formula  space group  functional  TCR at 300 K [% per K]  electrical resistivity at 77 K [μΩ-cm]  electrical resistivity ρ at 300 K of a 8 nm wire oriented along the most favourable of the three axes [μΩ-cm]  current-weighted MFP at 300 K [nm]  Drude lifetime τ_D at T = 300 K [fs]  electronic thermal conductivity from the Wiedemann–Franz law at 300 K [W/(m K)]
Pr3TiSb5  P6_3/mcm, #193  r2SCAN  0.35  11  37  6.1  8.5  14
Ir2ZrIn  I4/mmm  PBEsol with spin–orbit coupling  0.35  1.8  6.4  16  20  76
YB12 (yttrium dodecaboride)  Fm-3m, #225  r2SCAN  0.50  0.57  21  22  19  83
half-Heusler NiZnSb  -  PBEsol with spin–orbit coupling  0.36  1.3  18  13  14  91
YTiNi  P4/nmm, #129  r2SCAN  0.36  8.0  58  2.9  8.9  15
NiPd3Si4  P21/m  r2SCAN  0.37  2.5  21  9.0  11  44
Ti2VSi6  C222  r2SCAN  0.43  0.84  28  14  20  52
LaB6  Pm-3m  r2SCAN  0.45  0.99  30  24  22  100
Zr3As  P4_2/n, #86  PBEsol  0.36  37  220  1.6  8.4  3.2
Pt7Cu  Fm-3m, #225  r2SCAN  0.35  1.9  17  6.8  9.4  76
YZnSn  P63/mmc  PBEsol with spin–orbit coupling  0.36  3.9  53  19  32  32
Ti8CN7  Fm-3m, #225  r2SCAN  0.45  1.4  26  4.3  6.4  35
Mg2Tl  P-62m, #189  PBEsol with spin–orbit coupling  0.35  4.6  22  7.6  8.0  33
Y3HfN4  Cmmm, #65  r2SCAN  0.47  1.0  33  13  13  48
TaW  Cm, #8  r2SCAN  0.36  1.4  17  10  13  82
SrPtAs  P6_3/mmc, #194  r2SCAN  0.34  10  41  3.2  4.4  15